Formula, Space group, System, Method, Result
triclinic Ti6IrPt6Ge2As5, P1, helium in an interstitial position, r2SCAN meta-GGA, change in total magnetization of the cell upon insertion of one He atom 0.00 μ_B
cubic Ba3SrO4, Pm-3m, -, HSE06 hybrid DFT, "computed smallest direct band-gap energy Eg,dir 3.45 eV; bandgap calculated with spin–orbit coupling (SOC) 3.34 eV; density ρ 5.78 g/cc; E_hull (compound itself excluded from the hull) 34 meV per atom"